Computed values

[HSE06 ΔSCF on r²SCAN+rVV10 geometries] bare β-Si3N4(10-10), surface Si atom (bonded to 3 N, and to C of the adsorbate; 0.5 Å above the adsorbate-free surface's top heavy atom; one of 2 alike) beside reacted AlMe3 (split into CH3Al (on N) and 2 × CH3 (on Si)), coverage 0.76 per nm² (remark: its lab check passed, but had no case like this; other products may be lower): binding energy Eb of the silicon 2p3/2 level with respect to the vacuum level of the surface without adsorbates (calibrated to one measured line) = 107.58 eV, Si 2p3/2 binding energy shift relative to the substrate peak = 0.14 eV